Simulation summary

- Rh2NiAl (P4/mmm), Si substituting for Al, 1 in 8: PBEsol substitution energy -0.1 eV
- Fe3AuN (Pm-3m): OFR2 density of states within about 0.4 eV of the Fermi level 0.793 states/eV per atom, spin polarisation near the Fermi level -65.22 %, largest spin moment on one atom 2.491 μB
- calcium vanadium oxide (Ca2VO4) (Pbam), (010) slab, thickness t = 4.6 Å: PBEsol largest spin moment on one atom 0.833 μB
- magnesium rhodium gallium boride (Mg2Rh5GaB2) (P4/mbm), carbon dopant on a boron site (C_{B}), 1 of 8 replaced: r2SCAN substitution energy 1.9 eV